We ran HSE06 on HfVO4 (space group C2/m) and found that its computed band gap is 3.1 eV. We ran TASK on a (100) slab of SrMgSi (strontium magnesium silicide) (space group Pnma) (thickness t = 15.5 Å) and found that its ionization energy is 4.1 eV. We ran rev-vdW-DF2 on Nb2MoSe6 (niobium molybdenum selenide) (space group C2/m) and found that its computed band gap is 0.0 eV. We ran PBEsol on Cu replacing Mg in Mg2Pt3Si (magnesium platinum silicide) (space group R-3m) (1-in-8 replacement) and found that its density of states within about 0.4 eV of the Fermi level is 0.253 states/eV per atom. We ran r2SCAN on P replacing Se in PbB2Se4 (space group I422) (1-in-16 replacement) and found that its substitution energy is 1.6 eV. We ran HSE12 on a (100) slab of InAl2Sb3 (indium aluminum antimonide) (space group C2) (thickness t = 20.0 Å) and found that its computed smallest direct gap is 1.468 eV. We ran PBEsol on SrVO3 (space group P21/m) and found that its largest spin moment on one atom is 0.770 μB. When the (001) surface of Sr2Pt2Al3 (space group C2/m) (12.9 Å film) is calculated with r2SCAN, the work function is 3.3 eV. We ran r2SCAN+D3(BJ)+SOC on a (001) slab of W3Mo2Ge2Si8 (space group C2/m) (thickness t = 11.4 Å) and found that its work function is 4.2 eV. When Ba3Mg4Au4 intermetallic (space group Immm) is calculated with OFR2, the density of states within about 0.4 eV of the Fermi level is 0.558 states/eV per atom. We ran HSE06 on the (100) surface of RbO2F2 (space group C2/m) (10.0 Å film) and found that its work function is 6.7 eV. We ran LDA on a neutral Fr-on-Rb antisite defect in FrRb2Br3 (francium rubidium bromide) (space group P-3m1) (supercell size: 24 atoms, reference: pure elements) and found that its formation energy is 0.2 eV.